Calculated properties

molybdomenite (PbSeO₃), two-dimensional (2D) nanosheet, 1-layer-thick film by PBE0@PBE => calculated band gap 5.61 eV; vs lab value: bulk PbSeO3 (P21/m): band gap = 3.17 eV
δ-GaSe [No. 186], two-dimensional (2D) nanosheet, 3 layers thick by rev-vdW-DF2 => hole mass (harmonic mean over directions) 1.851 m_e
ordered Ge₀.₂₅Si₀.₇₅O₂ [No. 12], N_O (site 2 of 3), 12.5% N substitution by GGA-PBE => net spin moment of the cell 1 μB, largest spin moment on one atom 0.582 μB
ordered CuIn₀.₅Ga₀.₅O₂ [No. 164] by PBE+D3(BJ) => energy of formation -1.18 eV/atom
ZrSeTe [No. 164], two-dimensional (2D) nanosheet, 3 layers thick by PBE+D3(BJ) => density of states within about 0.2 eV of the Fermi level 0.251 states/eV per atom
HfSeTe [No. 156], two-dimensional (2D) nanosheet, 1-layer-thick film by r2SCAN+rVV10 => density of states within about 0.2 eV of the Fermi level 0.136 states/eV per atom
Ti₃Sr₂BaO₉ [No. 164], neutral V_Sr, 30 atoms per supercell by GGA-PBEsol => calculated widest gap near the Fermi level 1.980 eV, calculated gap between filled and empty levels 0.000 eV
YCI, N_C in a sheet, 12.5% N substitution by DFT-LDA => density of states within about 0.4 eV of the Fermi level 0.232 states/eV per atom
CdGeI₄ [No. 6] by DFT-LDA => calculated band gap 1.67 eV
Cu₄Pt(001) surface [No. 71], t_film = 13.0 Å by r²SCAN => work function 4.31 eV
ordered Sc₀.₅In₀.₅N [No. 156] by GGA-PBEsol => calculated band gap 1.40 eV
Sr₂NF(112̄0) surface [No. 166], t_film = 5.7 Å by GGA-PBE => mean distance to the nearest neighbour 2.470 Å, distance between the film's outermost nuclei 3.636 Å, shortest distance between two atoms 2.387 Å